DFT results

## BeS₂ (Cccm, orthorhombic), +1.5% biaxial strain in the (001) plane
DFT-PBEsol results
directionally averaged hole effective mass (harmonic mean): 0.251 m₀
energy relative to the unstrained structure: 3.158 meV atom⁻¹
mean in-plane stress σ∥ (positive = tensile): 1.629 GPa

## MgCdPb2O4 (Pm)
DFT-PBE results
remark: doubtful
directionally averaged hole effective mass (harmonic mean): 2.709 m₀

## ordered Mg₀.₅Zn₀.₅Se (Cm, monoclinic)
DFT-PBEsol results
directionally averaged hole effective mass (harmonic mean): 0.379 m₀

## YScTa₂O₈ (C2, monoclinic)
DFT (LDA) results
directionally averaged hole effective mass (harmonic mean): 2.007 m₀

## ordered Cd₀.₇₅Hg₀.₂₅S (P3m1, trigonal)
DFT-r2SCAN results
directionally averaged hole effective mass (harmonic mean): 0.303 m₀

## BaPbHf2O6 (P4/mmm)
DFT-PBE results
remark: doubtful
directionally averaged hole effective mass (harmonic mean): 1.592 m₀

## ScSbTe₃ (P3m1, trigonal)
r2SCAN+D3(BJ) results
directionally averaged hole effective mass (harmonic mean): 0.742 m₀

## SnGeSi₂O₈ (P3, trigonal), at 4 GPa
PBEsol+D3(BJ) results
remark: doubtful
directionally averaged hole effective mass (harmonic mean): 1.966 m₀